First-principles data

We ran SOGGA on MoMnSe4 (C2/m) (remark: doubtful: it includes the strain energy of another functional's geometry) and found that its ΔHf is -0.4 eV atom⁻¹. We ran DFT (PBEsol) on HfNi2Al5 (I4/mmm) and found that its electronic density of states near the Fermi level (within about 0.2 eV) is 0.303 states/eV per atom.